First-principles data

Crystal; Symmetry; Case; Functional; Remark; Result
Ti3GeO8; No. 115; -; r²SCAN; -; maximum zone-centre vibrational frequency of the computational cell 1038 cm-1
LiAgIn2Se2S2; No. 5; -; AM05; -; "maximum zone-centre vibrational frequency of the computational cell 371.7 cm-1; energy relative to the composition-weighted average of LiAgIn2S4 and LiAgIn2Se4 in their I-4 forms 1.238 meV per atom"
CuSnO3; No. 51; -; r²SCAN+D3(BJ); doubtful: a reported test of magnetic order or of stability may not show what is said of it; maximum zone-centre vibrational frequency of the computational cell 646.2 cm-1
Al2AsP; No. 115; -; HISS; -; maximum zone-centre vibrational frequency of the computational cell 431.0 cm-1
BaZrO3; No. 167; -; HSE06; doubtful; maximum zone-centre vibrational frequency of the computational cell 811.9 cm-1
BiAlO3; No. 8; -; HSE06; -; maximum zone-centre vibrational frequency of the computational cell 766.5 cm-1
SrMgCdInSn; C2; -; PET-OMAD-S (machine-learned potential); -; "maximum zone-centre vibrational frequency of the computational cell 215.0 cm-1; energy relative to the composition-weighted average of SrMg2InSn and SrCd2InSn in their I4mm forms -12.22 meV per atom"
Si2CGe; No. 42; -; PET-MAD-S 1.6 (machine-learned potential); -; maximum zone-centre vibrational frequency of the computational cell 718.5 cm-1
CsRbKNaS2; No. 25; -; r²SCAN; -; "maximum zone-centre vibrational frequency of the computational cell 216.4 cm-1; energy relative to the composition-weighted average of CsRbNa2S2 and CsRbK2S2 in their P4mm forms 30.99 meV per atom"
CoGa2Se4; No. 121; under biaxial strain of +1.5% in the (001) plane, other dimensions fixed; r²SCAN; -; "maximum zone-centre vibrational frequency of the computational cell 280.8 cm-1; maximum atom-resolved spin moment 2.399 μ_B; E(ε) − E(0) 3.556 meV per atom; average in-plane stress (σxx + σyy)/2 (tensile > 0) 1.544 GPa"
BiSb3Te6; No. 8; -; MACE-MPA-0+D3(BJ) (machine-learned potential); -; "maximum zone-centre vibrational frequency of the computational cell 175.5 cm-1; energy relative to the composition-weighted average of Sb2Te3 and Bi2Te3 in their P-3m1 forms 1.262 meV per atom"
rhombohedral Ba2BiSbO6; -; -; GGA-PBEsol; -; maximum zone-centre vibrational frequency of the computational cell 656.4 cm-1
GaSbO4; No. 13; -; r²SCAN; -; maximum zone-centre vibrational frequency of the computational cell 783.4 cm-1
SiTe2; No. 15; -; LDA; -; maximum zone-centre vibrational frequency of the computational cell 406.4 cm-1
Sn3GeS8; P1; -; HSE06; -; "maximum zone-centre vibrational frequency of the computational cell 424.6 cm-1; energy relative to the composition-weighted average of SnS2 and GeS2 in their P21 forms -5.715 meV per atom"
Te2P2Se; C2/m; -; LDA; -; maximum zone-centre vibrational frequency of the computational cell 332.7 cm-1
ZnSe; No. 181; -; HSE06; -; maximum zone-centre vibrational frequency of the computational cell 226.8 cm-1
LaYAg2Te4; No. 4; -; HSE06; -; "maximum zone-centre vibrational frequency of the computational cell 180.1 cm-1; energy relative to the composition-weighted average of YAgTe2 and LaAgTe2 in their P212121 forms 3.819 meV per atom"
Ba3SrNb2O9; No. 164; -; r²SCAN; -; maximum zone-centre vibrational frequency of the computational cell 830.3 cm-1
LiAgAl2Te2Se2; No. 5; -; BEEF-vdW; -; "maximum zone-centre vibrational frequency of the computational cell 422.0 cm-1; energy relative to the composition-weighted average of LiAgAl2Se4 and LiAgAl2Te4 in their I-42m forms 6.887 meV per atom"
MgVO2; No. 12; -1% uniaxial strain parallel to [100]; LC-ωPBE; -; "maximum zone-centre vibrational frequency of the computational cell 591.6 cm-1; maximum atom-resolved spin moment 2.372 μ_B; E(ε) − E(0) 0.816 meV per atom; tension-positive uniaxial stress -2.728 GPa"
HfZrO4; No. 7; -; GGA-PBEsol; -; "maximum zone-centre vibrational frequency of the computational cell 746.2 cm-1; energy relative to the composition-weighted average of HfO2 and ZrO2 in their P21/c forms 0.459 meV per atom"
FePd3; P4/mmm; -; MACE-MPA-0 (machine-learned potential); -; maximum zone-centre vibrational frequency of the computational cell 206.7 cm-1
K2NaLiCu4Se4; No. 12; -; HSE06; -; maximum zone-centre vibrational frequency of the computational cell 227.3 cm-1
Ba5La; P4/mmm; -; HSE06; doubtful: it relaxed to a cell whose proportions differ from the given one's by over 8%; maximum zone-centre vibrational frequency of the computational cell 81.41 cm-1
MgCuP; No. 129; -; MACE-MPA-0 (machine-learned potential); -; maximum zone-centre vibrational frequency of the computational cell 317.3 cm-1
TaNb2WO6; No. 146; -; PET-MAD-S 1.6 (machine-learned potential); -; maximum zone-centre vibrational frequency of the computational cell 586.7 cm-1
Pb2SeS; No. 12; -; HSE06; -; maximum zone-centre vibrational frequency of the computational cell 203.4 cm-1
K2Na2OSe; No. 99; -; MACE-MPA-0 (machine-learned potential); -; maximum zone-centre vibrational frequency of the computational cell 266.7 cm-1
TaNbO2I6; No. 8; -; r²SCAN+D3(BJ); -; maximum zone-centre vibrational frequency of the computational cell 393.9 cm-1
AlInGa2P3As; No. 8; -; GFN1-xTB (tight binding); -; "maximum zone-centre vibrational frequency of the computational cell 417.7 cm-1; energy relative to the composition-weighted average of In2Ga2P3As and Al2Ga2P3As in their Fmm2 forms -72.11 meV per atom"
IrCo2Ga3; P4/mmm; -; SevenNet-l3i5 (machine-learned potential); -; maximum zone-centre vibrational frequency of the computational cell 244.3 cm-1